Calculated properties

Within r2SCAN meta-GGA, AuMgBa2 (Amm2, no. 38) is found to have a width of the hyperbolic region of 0.00 eV and an avg. Im ε_inter for λ from 800 to 2500 nm of 39.